DFT results

Ar (Im-3m), at 2 GPa by HSE06+D3 => unit-cell parameter a 3.971 angstrom, mass per unit volume 2.119 g/cm3, average nearest-neighbour interatomic distance 3.439 angstrom, average Ar-site bond length (8 nearest neighbors) 3.439 angstrom; vs experiment: Ar (fcc, Fm-3m) at ambient pressure: density = 1.771 g/cm³ (0 K)
cubic TiRu3 (Pm-3m, cubic) by DFT-HSE06 => calculated E_g 0.0 eV
HfTiAsSb (P3m1), P3m1 order with 12% unlike pairs by DFT-r2SCAN => N(E) within ~0.4 eV of E_F 0.554 states/eV per atom, total-energy difference E − E(ordered P63mc) -57.11 meV/atom
monoclinic Fe7Ni3 (C2/m, monoclinic) by DFT-r2SCAN (remark: doubtful: it includes the strain energy of another functional's geometry) => enthalpy of formation 0.0 eV atom⁻¹
orthorhombic Ti5Ni3Pd3Al (Imm2, orthorhombic), at a pressure of 3 GPa by DFT-PBEsol => N(E) within ~0.4 eV of E_F 1.067 states/eV per atom
trigonal Na2SrO2 (P-3m1, trigonal) by BLYP => calculated E_g 2.6 eV
cubic Mn3Ga (Fm-3m, cubic), at a pressure of 6 GPa by DFT-PBEsol => magnetic moment per atom 0.0 Bohr magnetons per atom; vs experiment: Mn3Ga (cubic D0_3, Fm-3m): saturation moment per atom = 0.133 μB (film, 300 K, on V-buffered MgO, possible atomic disorder)
monoclinic AuCl3 (P2_1/c, monoclinic) by r2SCAN+D3(BJ) => strong-absorption onset (α = 10 μm⁻¹) 1.881 eV, reflectivity at 589 nm 28.19 %, RI at 589 nm 2.859, Im(ñ) at 589 nm 1.016, RI at 193 nm 1.752, Im(ñ) at 193 nm 0.487
V4Al3 (I4/mmm) by PET-OMAD-S (machine-learned potential) => atomic volume 14 Å³ per atom
tetragonal FePd4Zn (P4/mmm, tetragonal) by mTASK (remark: not the ground state) => magnetic moment per atom 0.0 Bohr magnetons per atom
tetragonal MnS (P4_2/mnm, tetragonal) by mTASK => calculated E_g 3.3 eV
orthorhombic Pt2CoPdNi4Si4 (Amm2, orthorhombic) by r2SCAN+SOC (remark: doubtful: it includes the strain energy of another functional's geometry) => total-energy difference E − E(ordered I4mm) -6.178 meV/atom
tetragonal Pb2MnMoO6 (I4/m, tetragonal) by vdW-DF-cx => magnetic moment per atom 0.3 Bohr magnetons per atom
BaScTi2O6 (P4/mmm) by TASK => magnetic moment per atom 0.1 Bohr magnetons per atom
ZnIn2SnN4 (Pm) by PET-OMAD-S (machine-learned potential) => K_0 133 GPa
hexagonal Bi2Si3O9 (P6_3/m, hexagonal), +2.4% [1-100] uniaxial strain, lateral dimensions fixed by DFT-HSE06 => calculated E_g 5.1 eV
Ge5STe4 (C2/m) by DFT-HSE06 => calculated lowest direct bandgap 0.499 eV
tetragonal Sc2BC2 (I4/mmm, tetragonal), (001) biaxial strain, ε_∥ = +1.5%, ε_⊥ = 0 by DFT-PBEsol => N(E) within ~0.2 eV of E_F 0.379 states/eV per atom, E_strained − E_unstrained 5.754 meV/atom, mean in-plane normal stress in the tension-positive convention 5.253 GPa
C34H54S2 (P-1) by rVV10 => enthalpy of formation -0.2 eV atom⁻¹
NaHgSe (C2/m), +2% uniaxial strain along [001], other dimensions held by DFT-PBEsol => m_e* 0.21 m_e
tetragonal TaMo7 (P4/mmm, tetragonal), uniaxial [110] strain of -0.8% by DFT (LDA) (remark: doubtful) => N(E) within ~0.2 eV of E_F 0.532 states/eV per atom
tetragonal Pb3Cd2S5 (I4/mmm, tetragonal), (100) biaxial strain, ε_∥ = +1.5%, ε_⊥ = 0 by r2SCAN+rVV10 => reciprocal of the direction-averaged inverse hole effective mass 0.258 m_e, E_strained − E_unstrained 4.944 meV/atom, mean in-plane normal stress in the tension-positive convention 2.128 GPa
trigonal MgHgZnS3 (P3m1, trigonal) by PET-OMAD-S+D3(BJ) (machine-learned potential) => K_0 67 GPa
trigonal NbSn2S5Se (P3m1, trigonal), uniaxial [11-20] strain of -0.75% by r2SCAN+rVV10 => average Poisson strain 0.187 %